First-principles data

| Crystal | Case | Method | Remark | Result |
|---|---|---|---|---|
| the gas-phase reaction SiMe3(OEt) + NH3 → SiMe3(NH2) + EtOH | - | CCSD(T)//PBE0-D3(BJ) | not checked against measurements | molar enthalpy of reaction, Δ_rH_m, at 298 K 52.8 kJ mol⁻¹ |
| O interstitial in amorphous In-Ga-O (In:Ga = 1:5) | at a site where it rests at charge 0 as a peroxide ion, with O bonded to Ga at 1.96 Å, Ga at 1.98 Å, and O bonded to In at 2.06 Å, In at 2.26 Å | DD-PBE0 | a learned potential made the glass; not checked against measurements, and a related check on crystals missed; one site in one model | (0/2-) transition level below the conduction band 1.92 eV; (0/2-) transition level above the valence band 2.30 eV |
| gaseous CoOCl⁺ | quartet, cation of: chlorooxocobalt | ωB97X-D3(BJ) | a ground state's spin is unsure | internuclear separation R(Co–O) 1.553 Å; internuclear separation R(Co–Cl) 2.007 Å; bond angle ∠(Cl–Co–O) 108 ° |
| the gas-phase dissociative electron attachment e⁻ + MoCl4(OEt) → MoCl3(OEt)⁻ + Cl | - | ωB97M-V//ωB97X-D3(BJ) | not checked against measurements; far from the other functionals | 0 K thermochemical threshold energy -0.22 eV |
| fluorine interstitial (F_i) in a-In-Ga-Zn-O with In:Ga:Zn = 1:1:4 | fluoride site in the -1 state, cation–F distances 2.06 Å (Zn), 2.16 Å (In), 2.48 Å (Zn), EF at the CB edge, vs. ½F₂ | HSE06 (relaxed in HSE06) | a learned potential made the glass; not checked against measurements; one site in one model | defect formation energy, q = -1 -3.43 eV |
| α-Al₂O₃ | Ca-for-Al substitution, lowest formation energy configuration for each q | DD-r2SCAN | not checked against measurements | Ω_rel for q = -1 with EF at the valence-band maximum 12.5 Å^3; relaxation volume in charge state -1 with the Fermi level at the conduction band minimum 4.5 Å^3; change in formation energy per unit tensile biaxial strain in the (001) plane for charge state -1 with the Fermi level at the valence band maximum -505 meV/%; linear coefficient of E_f(ε) for uniaxial stress in the [100] direction, ε > 0 in tension, charge state -1, εF at the VBM -178 meV/% |
| Ge(100)-(2×1) with 0.5 ML OH and 0.5 ML H, one of each per dimer, every OH on the same side of the dimer row | reaction O-H* + MoO2Cl2 → O-MoO2Cl* + HCl (first ligand exchange), A = 1.28 nm² per surface cell | HSE06-D3(BJ)//r2SCAN+rVV10 | not checked against measurements | E_ads before reaction (negative = bound) -1.27 eV; reaction energy from separated reactants to separated products -0.50 eV; E(adsorbed products) − E(separated reactants), before desorption -0.76 eV; energy required to desorb the gaseous product 0.26 eV |
| gas-phase reaction Al(SiH3)Cl2 → Al(SiH3)Cl + Cl | - | a collision-limit estimate on CCSD(T)//PBE0-D3(BJ) | not checked against measurements | common logarithm of an upper bound on the high-pressure-limit rate constant in s⁻¹ at 200 °C -35.7; common logarithm of an upper bound on the high-pressure-limit rate constant in s⁻¹ at 300 °C -26.4; common logarithm of an upper bound on the high-pressure-limit rate constant in s⁻¹ at 400 °C -19.9 |
| dried amorphous SiO₂ surface exposing strained Si sites (free OH density 1.4 nm⁻²) | reaction [C4H9S]* + HfCl4 → Cl* + [C4H9S]HfCl3 at a full inhibitor layer of butanethiol (bound by BuSH → C4H9S* + H*; 0.7 per nm²), A = 1.45 nm² per cell | r2SCAN+rVV10 | one patch of a glass that a learned potential made; the slab has a lower form | Bader charge of the reacting Si atom at the transition state 3.21 e; Bader charge of the reacting S atom at the transition state -0.62 e; Bader charge of the reacting Hf atom at the transition state 2.37 e; Bader charge of the reacting Cl atom at the transition state -0.73 e |
| wurtzite AlN alloyed with Mg and Ta at 25% and 12.5% of the cation sites, respectively | ε = -2% (biaxial), (0001) film, Al₃₀Mg₁₂Ta₆N₄₈ SQS supercell, collective wurtzite-to-wurtzite inversion via the layered-hexagonal geometry | DFT-LDA | the same calculation in r2SCAN+rVV10 missed its lab check; real films switch at far lower fields | forward-switching intrinsic Ec, from the steepest gradient of the energy–polarization path 30.2 MV/cm; backward intrinsic coercive field (maximum-slope estimate from the switching path) 28.5 MV/cm |
| gas-phase dissociative ionization e⁻ + Rh(hfac)(CO) → Rh(hfac)⁺ + CO + 2 e⁻ | hfac: hexafluoroacetylacetonato | PBE0-D3(BJ)//ωB97X-D3(BJ) | not checked against measurements | 0 K thermochemical threshold energy 10.23 eV |
| NO adsorbate on a hydroxylated Y₂O₃(111) surface (bixbyite structure) with a bridging OH coverage of 3.1 per nm² | undissociated, 0.52 molecules/nm² | r2SCAN+rVV10 | - | min. d(N–Y), adsorbate N to surface Y 2.53 Å; min. d(O–Y), adsorbate O to surface Y 2.39 Å; min. d(N–O), adsorbate N to surface O 1.55 Å; maximum change in N–O bond length upon adsorption 0.123 Å |